Simulation summary

LuRu$_{3}$C [Pm$\bar{3}$m, #221], -1.2% biaxial strain parallel to (110) / DFT (PBEsol) / volume: 13.4 Å³ per atom
GaBNAs [P$\bar{6}$m2, #187], +2% strain applied along the [11$\bar{2}$0] axis / DFT-LDA / volume: 15.6 Å³ per atom